{"compound": "Nb14WPt", "space_group": "Cmmm", "system": "neutral C interstitial, 32-atom cell", "method": "N12", "average DOS within approximately ±0.4 eV of the Fermi level [states/eV per atom]": 0.956}
{"compound": "Ti3Nb3Ir2", "space_group": "R32, #155", "method": "HISS", "average DOS within approximately ±0.4 eV of the Fermi level [states/eV per atom]": 0.573}
{"compound": "Zr2N", "space_group": "I4_1/amd, #141", "system": "O atom occupying a N lattice site, 1 in 10", "method": "DFT (r2SCAN)", "average DOS within approximately ±0.4 eV of the Fermi level [states/eV per atom]": 0.427}
{"compound": "Rh2Al2Si", "space_group": "P-3m1, #164", "method": "DFT (r2SCAN)", "average DOS within approximately ±0.4 eV of the Fermi level [states/eV per atom]": 0.369}
{"compound": "PdZn3", "space_group": "I4/mmm, #139", "system": "neutral antisite Zn on the Pd sublattice, 36-atom cell", "method": "DFT (PBEsol)", "average DOS within approximately ±0.4 eV of the Fermi level [states/eV per atom]": 0.205}
{"compound": "PtAu", "space_group": "P63/mmc", "system": "(10-10) surface, 7.3 Å film", "method": "DFT (PBEsol)", "remark": "doubtful", "average DOS within approximately ±0.4 eV of the Fermi level [states/eV per atom]": 0.847}
{"compound": "HfZr3Co4Zn4", "space_group": "Cm, #8", "method": "DFT (r2SCAN)", "average DOS within approximately ±0.4 eV of the Fermi level [states/eV per atom]": 0.562, "energy relative to the composition-weighted average of ZrCoZn and HfCoZn in their Cmcm forms [meV per atom]": 0.872}
{"compound": "orthorhombic SrCuO2", "system": "Ca atom occupying a Sr lattice site, 1 in 8", "method": "hybrid DFT (HSE06)", "remark": "doubtful: the cells may differ in a second way, such as a distortion that only some of them made, so their differences needn't come from the stated change", "average DOS within approximately ±0.4 eV of the Fermi level [states/eV per atom]": 0.101}